Q: What does r2SCAN give for AlF9K3Li2 [P-3m1, no. 164]?
A: The interband ε2 at 3 eV is 0.00 and the interband ε2 at 5 eV is 0.00.

Task: estimate the r2SCAN result for Al12Cu7Y2 [P-3, no. 147].
Answer: interband ε2 at 0.5 eV 88, interband ε2 at 0.75 eV 57, interband ε2 at 1 eV 45, interband ε2 at 1.25 eV 46, interband ε2 at 1.5 eV 39 and interband ε2 at 2 eV 30

Q: What does r2SCAN give for Sc5Mg2Rh2Ga [P4/mbm]?
A: The interband ε2 at 0.5 eV is 81, the interband ε2 at 0.75 eV is 55, the interband ε2 at 1 eV is 30, the interband ε2 at 1.25 eV is 21, the interband ε2 at 1.5 eV is 17 and the interband ε2 at 2 eV is 15.

Q: What does r2SCAN give for Ga3IrMg2 [P63/mmc, no. 194]?
A: The interband ε2 at 0.5 eV is 42, the interband ε2 at 0.75 eV is 30, the interband ε2 at 1 eV is 20, the interband ε2 at 1.25 eV is 14, the interband ε2 at 1.5 eV is 17 and the interband ε2 at 2 eV is 20.

Task: estimate the r2SCAN result for Ag2AuSr [R3m, no. 160].
Answer: interband ε2 at 3 eV 4.8 and interband ε2 at 5 eV 3.7

Task: estimate the r2SCAN+rVV10 result for BaPdSb [P-6m2, no. 187].
Answer: interband ε2 at 3 eV 3.5 and interband ε2 at 5 eV 6.4

Task: estimate the r2SCAN result for CoFeMnV [F-43m, no. 216].
Answer: interband ε2 at 0.5 eV 43, interband ε2 at 0.75 eV 21, interband ε2 at 1 eV 17, interband ε2 at 1.25 eV 24, interband ε2 at 1.5 eV 34 and interband ε2 at 2 eV 29

Task: estimate the r2SCAN result for In3Mg12Pd [P4/mmm, no. 123].
Answer: interband ε2 at 3 eV 6.5 and interband ε2 at 5 eV 1.4

Task: estimate the r2SCAN result for HfTi2Mo [Immm].
Answer: interband ε2 at 0.5 eV 76, interband ε2 at 0.75 eV 45, interband ε2 at 1 eV 40, interband ε2 at 1.25 eV 32, interband ε2 at 1.5 eV 24 and interband ε2 at 2 eV 22

Task: estimate the r2SCAN+rVV10 result for Au2BaLaSb2 [P63/mmc, no. 194].
Answer: interband ε2 at 0.5 eV 4.6, interband ε2 at 0.75 eV 4.3, interband ε2 at 1 eV 5.7, interband ε2 at 1.25 eV 13, interband ε2 at 1.5 eV 22 and interband ε2 at 2 eV 11

Task: estimate the r2SCAN result for LaMgNY2 [P4/mmm, no. 123].
Answer: interband ε2 at 0.5 eV 28, interband ε2 at 0.75 eV 29, interband ε2 at 1 eV 18, interband ε2 at 1.25 eV 12, interband ε2 at 1.5 eV 13 and interband ε2 at 2 eV 18

Task: estimate the r2SCAN result for PdSc2Si3 [Fmmm, no. 69].
Answer: interband ε2 at 0.5 eV 33, interband ε2 at 0.75 eV 29, interband ε2 at 1 eV 19, interband ε2 at 1.25 eV 16, interband ε2 at 1.5 eV 18 and interband ε2 at 2 eV 21

Task: estimate the r2SCAN result for Au2GeSiY2 [P-6m2, no. 187].
Answer: interband ε2 at 0.5 eV 21, interband ε2 at 0.75 eV 45, interband ε2 at 1 eV 30, interband ε2 at 1.25 eV 27, interband ε2 at 1.5 eV 18 and interband ε2 at 2 eV 19

Task: estimate the r2SCAN result for BaGa4Pt2Sr [Amm2, no. 38].
Answer: interband ε2 at 3 eV 8.7 and interband ε2 at 5 eV 5.3

Task: estimate the r2SCAN result for Al8Sr [I4/mmm, no. 139].
Answer: interband ε2 at 3 eV 12 and interband ε2 at 5 eV 2.2

Q: What does r2SCAN give for CoNb2Zr [P21/m, no. 11]?
A: The interband ε2 at 3 eV is 20 and the interband ε2 at 5 eV is 11.

Task: estimate the r2SCAN result for Mg2RuSi2 [C2/m, no. 12].
Answer: interband ε2 at 3 eV 15 and interband ε2 at 5 eV 8.1

Q: What does r2SCAN give for Ba2Pd5In4 [Fmmm]?
A: The interband ε2 at 3 eV is 8.5 and the interband ε2 at 5 eV is 4.9.

Task: estimate the r2SCAN result for Ca2GaNiRh [Imm2, no. 44].
Answer: interband ε2 at 0.5 eV 47, interband ε2 at 0.75 eV 27, interband ε2 at 1 eV 20, interband ε2 at 1.25 eV 13, interband ε2 at 1.5 eV 12 and interband ε2 at 2 eV 13

Q: What does r2SCAN give for CuTi2Zn [P4/mmm, no. 123]?
A: The interband ε2 at 0.5 eV is 52, the interband ε2 at 0.75 eV is 31, the interband ε2 at 1 eV is 22, the interband ε2 at 1.25 eV is 15, the interband ε2 at 1.5 eV is 14 and the interband ε2 at 2 eV is 14.

Q: What does r2SCAN give for BBeHf [P-6m2, no. 187]?
A: The interband ε2 at 0.5 eV is 3.1, the interband ε2 at 0.75 eV is 9.5, the interband ε2 at 1 eV is 16, the interband ε2 at 1.25 eV is 19, the interband ε2 at 1.5 eV is 18 and the interband ε2 at 2 eV is 12.

Task: estimate the r2SCAN result for Ca2IrRhSi2 [Ibam, no. 72].
Answer: interband ε2 at 0.5 eV 13, interband ε2 at 0.75 eV 10, interband ε2 at 1 eV 15, interband ε2 at 1.25 eV 25, interband ε2 at 1.5 eV 20 and interband ε2 at 2 eV 13

Q: What does r2SCAN give for Au4Mg2Pd3 [C2/m, no. 12]?
A: The interband ε2 at 0.5 eV is 91, the interband ε2 at 0.75 eV is 43, the interband ε2 at 1 eV is 26, the interband ε2 at 1.25 eV is 17, the interband ε2 at 1.5 eV is 14 and the interband ε2 at 2 eV is 13.

Q: What does r2SCAN give for SrPd2GaGe [P4/nmm]?
A: The interband ε2 at 3 eV is 4.6 and the interband ε2 at 5 eV is 5.3.